We ran r2SCAN + T-matrix and Boltzmann transport on Ba on Si's site in 4H-SiC (P63mc) (4H polytype, quasi-cubic (k) Si site, charge -2, no free-carrier scattering, averaged over directions) (remark: this method missed its lab check on dopants that give free carriers; the defect's scattering is probably a little low) and found that its critical defect density n$_{c}$ for a 10% loss of lattice thermal conductivity (LTC) at 300 K is 1.6e+18 per cm³ and its critical defect density n$_{c}$ for a 50% loss of lattice thermal conductivity (LTC) at 300 K is 2.9e+19 per cm³.